Calculated properties

Al$_7$O$_3$(PO$_4$)$_5$ (P1, #1) | HSE | calculated least direct gap 6.62 eV